DFT results

An Al atom (bonded to 5 O at 1.82 to 1.93 Å; 0.4 Å into the amorphous Al2O3 from the interface) in a stack of a-ZrO2 on a-Al2O3 was studied in r²SCAN ΔSCF on HSE06 geometries (remark: atoms' shifts narrowly missed their lab check; one small model of the interface; the frozen core made Al's shifts 12% off in test molecules), where its core-level Al 2p binding-energy shift (relative to the mean line inside the amorphous Al2O3) equals -0.09 eV. The etch step (*O)Si(OH)3 + H2O(g) → *OH + Si(OH)4(g) (H2O breaking the last Si-O back bond, with a neighbouring group of the surface as the proton's relay; once the site has reacted with 1 H2O) on amorphous SiO2 surface bearing 4.1 OH per square nanometre (Si site with initial Si–O bond lengths of 1.61, 1.62, 1.63 and 1.64 Å, cell area 1.45 nm²) was studied in rev-vdW-DF2//r²SCAN+rVV10 (remark: not checked against measurements; one patch of a glass that a learned potential made; one site of one small amorphous model; the surface is metastable, as it has a lower form), where its adsorption energy before reaction (negative if bound) equals -0.58 eV, its reaction energy (from the separated reactants to the separated products) equals 0.70 eV, its reaction energy (from the separated reactants to the separated products, at the best site found) equals 0.61 eV, its reaction energy (from the separated reactants to the adsorbed products, before desorption) equals -0.53 eV and its desorption energy of the gaseous product equals 1.23 eV. W on the Cu site in theta-CuAl2 was studied in RPBE (remark: not checked against measurements), where its relaxation volume equals 9.5 Å³, its slope of the formation energy with tensile biaxial strain in the (001) plane equals -89 meV/% and its slope of the formation energy with tensile strain under uniaxial stress along [100] equals -29 meV/%. Within RPBE, the Σ3 (112)[1-10] symmetric tilt grain boundary in CsCl-type NiAl (remark: not checked against measurements) is found to have a work of separation of 3.16 J/m². gaseous FeF (name: iron monofluoride) was studied in ωB97M-V//ωB97X-D3(BJ) (remark: a ground state's spin is unsure), where its Fe 4s share of the orbital emptied by vertical ionization equals 78 %, its F 2p share of the orbital emptied by vertical ionization equals 5 %, its share of the orbital emptied by vertical ionization that lies outside the free atoms' occupied shells equals 13 % and its root-mean-square radius of the orbital emptied by vertical ionization equals 1.6 Å. single Re atom on freestanding monolayer 1H-WSe2 with a V_W defect (initial adsorption site, atom arriving from below) was studied in r²SCAN+rVV10 (remark: this method missed its lab check), where its height above the sheet's mid-plane equals 0.00 Å. Within ωB97X-D3(BJ), gaseous Zn(OSiMe3) (name: (trimethylsiloxo)zinc) is found to have a Hirshfeld charge on the Zn atom of 0.38 e, a Hirshfeld charge on the trimethylsiloxo ligand of -0.38 e, a Hirshfeld spin population on the Zn atom of 0.89 and a Hirshfeld spin population on the trimethylsiloxo ligand of 0.11. Within PBE0-D3(BJ)//ωB97X-D3(BJ), the gas-phase DEA pathway from C3H8 to the fragment anion CH3⁻ and its neutral counterpart C2H5 (parent molecule: propane) (remark: not checked against measurements) is found to have a thermochemical threshold energy at 0 K of 3.73 eV.